Computed values

According to PBEsol+SOC, stannite-type Cu2CoSnSe4 has a highest spin magnetic moment among all atomic sites of 2.005 Bohr magnetons and a largest orbital moment magnitude on any atom of 0.183 Bohr magnetons.